Calculated properties

V2N (P-31m), O trapped at a vacancy of N, the lowest of the inequivalent N sites, O next to 6 V
functional: r²SCAN
remark: not checked against measurements; includes the vacancy's move to another kind of site
vacancy trapping energy of interstitial oxygen neglecting zero-point energy (positive when trapping is favorable): 2.08 eV
interstitial O–vacancy binding energy including zero-point energy (positive = attractive): 2.08 eV

Ti₂AlN (P6₃/mmc, hexagonal), one O atom captured by the Al monovacancy, oxygen with 3 Ti in its first coordination shell
functional: RPBE on rescaled r2SCAN geometries
remark: not checked against measurements
vacancy trapping energy of interstitial oxygen neglecting zero-point energy (positive when trapping is favorable): 0.75 eV
trapping energy of interstitial oxygen at the vacancy (positive if trapping is favourable, including r2SCAN zero-point energy): 0.76 eV